{"compound": "N3TiZr2", "space_group": "#164", "system": "on the lattice of HfZr2N3", "method": "GGA-PBE", "electronic density of states near the Fermi level (within about 0.2 eV) [states/eV per atom]": 0.393}